Calculated properties

Q: What does r2SCAN meta-GGA give for CaScAu4Ga2 intermetallic in R-3m?
A: The nearest neighbours (Au–Ga) is 2.74 Å, the nearest neighbours (Sc–Au) is 2.74 Å and the nearest neighbours (Ca–Au) is 3.03 Å.

Q: What does r2SCAN+rVV10 give for bismuth gold selenide (BiAuSe2) in R-3m?
A: The nearest neighbours (Au–Se) is 2.38 Å and the nearest neighbours (Bi–Se) is 2.93 Å.

Task: estimate the r2SCAN+rVV10 result for Zr(IO3)4 in P4/n.
Answer: nearest neighbours (I–O) 1.82 Å and nearest neighbours (Zr–O) 2.19 Å

Q: What does r2SCAN meta-GGA give for MoNi15Zn4 intermetallic in P4/mmm?
A: The nearest neighbours (Ni–Zn) is 2.48 Å, the nearest neighbours (Ni–Ni) is 2.49 Å and the nearest neighbours (Mo–Ni) is 2.51 Å.

Task: estimate the r2SCAN+U+rVV10 result for thallium cobalt chromium chloride (TlCoCrCl6) in C2.
Answer: nearest neighbours (Cr–Cl) 2.36 Å, nearest neighbours (Co–Cl) 2.43 Å and nearest neighbours (Tl–Cl) 3.14 Å

Q: What does r2SCAN+rVV10 give for KTlSiTe2S in C2/m?
A: The nearest neighbours (Si–S) is 2.19 Å, the nearest neighbours (Si–Te) is 2.46 Å, the nearest neighbours (Tl–Te) is 3.20 Å and the nearest neighbours (K–S) is 3.46 Å.

Q: What does r2SCAN+rVV10 give for C13H7Cl3O2 in P-1?
A: The nearest neighbours (C–H) is 1.08 Å, the nearest neighbours (C–O) is 1.21 Å, the nearest neighbours (C–C) is 1.38 Å and the nearest neighbours (C–Cl) is 1.73 Å.

Q: What does r2SCAN meta-GGA give for Sc4Co3Ni intermetallic in P4/mmm?
A: The nearest neighbours (Sc–Co) is 2.72 Å and the nearest neighbours (Sc–Ni) is 2.74 Å.

Q: What does r2SCAN meta-GGA give for RaSrMgWO6 in F-43m?
A: The nearest neighbours (W–O) is 1.93 Å, the nearest neighbours (Mg–O) is 2.11 Å, the nearest neighbours (Ra–O) is 2.86 Å and the nearest neighbours (Sr–O) is 2.86 Å.

Q: What does r2SCAN meta-GGA give for Ti2CrCoPt2Al2 in P-4m2?
A: The nearest neighbours (Co–Al) is 2.62 Å, the nearest neighbours (Pt–Al) is 2.62 Å, the nearest neighbours (Ti–Cr) is 2.62 Å and the nearest neighbours (Ti–Pt) is 2.62 Å.

Task: estimate the r2SCAN meta-GGA result for RuZn2 intermetallic in I41/amd.
Answer: nearest neighbours (Zn–Zn) 2.56 Å and nearest neighbours (Ru–Zn) 2.59 Å

Q: What does r2SCAN meta-GGA give for barium cerium iridium oxide (Ba4CeIr3O12) in C2/m?
A: The nearest neighbours (Ir–O) is 1.97 Å, the nearest neighbours (Ce–O) is 2.21 Å and the nearest neighbours (Ba–O) is 2.78 Å.